Calculated properties

GaAs (gallium(III) arsenide) (F-43m, #216), Li interstitial at the As-core 30° Shockley partial dislocation, Burgers vector 1/6⟨112⟩, line along ⟨110⟩, glide plane (111), core structure: glide set, with its core atoms paired along the line, one defect per 16.0 Å of line
functional: r2SCAN
d_min(Li–X) in bulk, X = any neighboring atom, charge state +1: 2.50 Å
Löwdin charge of Li in the bulk, charge state +1: 0.76 e